intermetallic MgAuPd2 (space group P4/mmm)
functional: rVV10
energy of formation: -0.53 eV per atom

XeBr2 (space group I4/mmm)
functional: r2SCAN+D3(BJ)
energy of formation: -0.11 eV per atom

magnesium mercury selenide (MgHgSe2) (space group P3m1)
functional: DFT (PBEsol)
energy of formation: -0.70 eV per atom

intermetallic Fe3RuGa12 (space group Amm2)
functional: PET-OMat-S+D3(BJ) (machine-learned potential)
energy of formation: -0.27 eV per atom

GaAlIn2SbAs3 (space group Pmm2)
functional: r2SCAN meta-GGA
energy of formation: -0.39 eV per atom

Sr2GeAl7 (space group P-4m2)
functional: HSE06 hybrid DFT
remark: doubtful: it includes the strain energy of another functional's geometry
energy of formation: -0.24 eV per atom

ZrSnTaSe4Te2 (space group Cm)
functional: WC
remark: doubtful: it includes the strain energy of another functional's geometry
energy of formation: -0.68 eV per atom

MgZn2AsClI2 (space group Pm)
functional: BEEF-vdW
energy of formation: -0.87 eV per atom